Computed values

Formula & Space group & Functional & Atomic volume [Å³ per atom] \\
\hline
tetragonal Mn$_{2}$Ni & I4/mmm & r2SCAN & 13.1 \\